Computed values

At the HSE06 level, V2FeNiSn2 [I-42d] shows a calculated minimum direct band gap of 1.208 eV. At the PBEsol+DMFT level, CuPt₃Pd₃Co₄Fe [Pm] shows a maximum long-time d-shell magnetic moment in the paramagnetic phase of 2.803 μB and a largest instantaneous d-electron local moment of 2.960 μB. At the HSE06 level, Zr3CN [Imm2] shows a DOS within ~0.4 eV of EF of 0.310 states/eV per atom and a mixing energy relative to Zr₃N₂ and Zr₃C₂ in the Immm structure of -27.42 meV atom⁻¹. At the vdW-DF3-opt1 level, the (100) surface plane of ZnBaOS [Pca2₁] (12.5 Å film) shows an ionization potential of 4.46 eV. At the PBEsol level, the point defect Fᵢ⁰ in Pt₂Hf₂Se₅Te₃ [Pm] (24-atom cell) shows a DOS within ~0.4 eV of EF of 0.239 states/eV per atom. According to r2SCAN+D4, the point defect V_B⁰ (site 2 of 2) in Al₂InB₂As₅ [P1] (30-atom cell) has a calculated max. energy gap near EF of 0.290 eV and a calculated E_gap (HOMO-LUMO) of 0.000 eV. At the HLE17 level, ZrTl₂Cl₄Br₂ [C2/m] shows a conduction-band effective mass of 3.08 m_0. According to rev-vdW-DF2, the La-Ni-Ir-Sn compound La₂Ni₃IrSn₄ [P-4m2] has a DOS within ~0.4 eV of EF of 0.656 states/eV per atom. According to r2SCAN+rVV10, the point defect Seᵢ⁰ in Sn₃Ge₃Se₂Te₄ [P1] (24-atom cell, from the pure elements) has an E_f of 1.69 eV. At the r2SCAN level, the point defect V_Zn⁰ (site 1 of 8) in Zn₈SSe₇ [P3m1] (48-atom cell) (remark: doubtful: the moment doesn't fit the electron count, so bands are partly filled on this k-mesh) shows a total magnetization of the cell of 0.845 μB and a largest on-site spin moment of 0.107 μB. According to HSE06, the (11-20) surface plane of Hf-Au-Al compound HfAuAl [P-6m2] (6.6 Å film) (remark: doubtful: it includes the strain energy of another functional's geometry) has a γ_surf of 1.83 J/m^2. According to EV93, FeCo3Pt [P21/m] has a DOS within ~0.2 eV of EF of 0.874 states/eV per atom, a spin polarization near the Fermi level of -65.31 % and a largest on-site spin moment of 2.850 μB. According to PBEsol, the point defect Ta_Y in Y₂HfN₃ (yttrium hafnium nitride) [I4/mmm] (1 in 10) has an energy of substitution of 1.40 eV. According to HSE06, the point defect V_Rb⁰ (6-fold site) in Rb₃RhF₆ (rubidium rhodium fluoride) [P-1] (30-atom cell) has a calculated max. energy gap near EF of 3.678 eV, a calculated E_gap (HOMO-LUMO) of 0.032 eV, a total magnetization of the cell of 1 μB and a largest on-site spin moment of 0.304 μB. At the r2SCAN level, the (11-20) surface of Co3AgCu2 [P3m1] (7.7 Å film) (remark: doubtful: the cells may differ in a second way, such as a distortion that only some of them made, so their differences needn't come from the stated change) shows a WF of 4.29 eV. At the HSE12 level, the (11-20) surface plane of Rh-Pt-Ga compound RhPt₂Ga₂ [P-3m1] (8.2 Å film) (remark: doubtful) shows a WF of 4.82 eV. According to PBEsol, TiAl3Co2Cu4 [Amm2] has a DOS within ~0.4 eV of EF of 0.414 states/eV per atom, a spin polarization near the Fermi level of 1.00 %, a largest on-site spin moment of 0.500 μB and a mixing energy relative to Ti₂CoCu₂ and Al₂CoCu₂ in the I4/mmm structure of -41.71 meV atom⁻¹. According to PET-OMat-S (machine-learned potential), the point defect Cd_Zn⁰ (site 3 of 5) in Mg₂CdZn₅O₈ (magnesium cadmium zinc oxide) [P3m1] (64-atom cell, from the pure elements) has an E_f of 1.07 eV. At the r2SCAN level, Na₃CaYS₄ (sodium calcium yttrium sulfide) [P-43m] shows a lattice parameter a of 6.255 Å, a mass density of 2.213 g/cm^3, an average nearest-neighbour interatomic distance of 2.698 Å and an average distance between Na and its 4 nearest neighbours of 2.720 Å. At the HSE06 level, the (110) surface plane of Y-In-Al compound Y₅InAl₄ [P4/mmm] (10.1 Å film) shows a DOS within ~0.2 eV of EF of 0.392 states/eV per atom. According to PBEsol, the (001) surface plane of Ti-Ir-Zn compound Ti₅Ir₆Zn [Immm] (6.2 Å film) has a calculated band gap of 0.00 eV. At the r2SCAN level, the point defect Asᵢ⁰ in NpAsS [P4/nmm] (24-atom cell) shows a DOS within ~0.4 eV of EF of 0.657 states/eV per atom, a spin polarization near the Fermi level of 69.77 %, a total magnetization of the cell of 28.08 μB and a largest on-site spin moment of 3.704 μB. At the r2SCAN level, Mn3Fe4 [R3m] (remark: not the ground state) shows a spin polarization near the Fermi level of -51.38 % and a largest on-site spin moment of 3.540 μB. At the r2SCAN level, the (010) surface of HfCrSi [Pnma] (5.1 Å film) (remark: doubtful) shows a WF of 3.99 eV. According to LDA, the point defect V_Zn⁰ (site 2 of 6) in Zn₆SeTe₅ [Pm] (24-atom cell) has a calculated max. energy gap near EF of 0.999 eV and a calculated E_gap (HOMO-LUMO) of 0.000 eV. At the DD-PBE0 level, Na substituting for Sr (4-fold site) in SrHfO3 [Cmcm] (25% Na) (remark: doubtful: the moment doesn't fit the electron count, so bands are partly filled on this k-mesh) shows a calculated max. energy gap near EF of 5.172 eV, a calculated E_gap (HOMO-LUMO) of 0.000 eV, a total magnetization of the cell of 0.500 μB and a largest on-site spin moment of 0.131 μB. Measurements on undoped SrHfO3 (cubic perovskite, Pm-3m) find a band gap of 6.1 eV. According to GW (G0W0 from r2SCAN), the (11-20) surface plane of MgZnS₂ (magnesium zinc sulfide) [P3m1] (5.8 Å film) has a calculated minimum direct band gap of 5.474 eV. According to MGGAC, Al₃NiAu₂Zr₂Hf [Amm2] has a DOS within ~0.4 eV of EF of 0.426 states/eV per atom. According to HISS, the point defect V_Rh⁰ in Rh-Co-Al compound RhCo₂Al₄ [R-3m] (28-atom cell) has a DOS within ~0.4 eV of EF of 0.441 states/eV per atom. According to optB86b-vdW, the point defect V_Ge⁰ (5-fold site) in Sr₂Mg₄SnGe₃ (strontium magnesium tin germanide) [P-4m2] (30-atom cell) has a DOS within ~0.4 eV of EF of 0.246 states/eV per atom. According to HSE06, a (11-20) film of Sc4InAl (about 7 Å thick) has a calculated band gap of 0.00 eV. At the r2SCAN level, the Zr-Ti-Ir compound Zr₃Ti₂Ir₃ [P6₃/mcm] shows a DOS within ~0.4 eV of EF of 0.934 states/eV per atom.